the Bethe-Salpeter equation (on r2SCAN's bands, from G0W0's gap) predicts that SrSnGeO5 [C2/c] has a calculated photon energy of the first bright exciton (counted from G0W0's gap) of 5.19 eV.

r²SCAN gives ε-titanium monoxide a resistivity at 300 K of a square wire 8 nm wide in r2SCAN, with any correction for spin-orbit coupling of 68.4 μΩ cm, a Drude lifetime of the electrons at 300 K in r2SCAN, with any correction for spin-orbit coupling of 53.1 fs, a phonon-limited resistivity at 77 K by Ziman's formula in r2SCAN, with any correction for spin-orbit coupling of 1.67 μΩ cm, a plasma energy in r2SCAN, with any correction for spin-orbit coupling of 1.93 eV, a rise of the phonon-limited resistivity with temperature at 300 K in r2SCAN, with any correction for spin-orbit coupling of 0.454 % per K and a ratio of the highest to the lowest resistivity by direction in r2SCAN, with any correction for spin-orbit coupling of 1.14.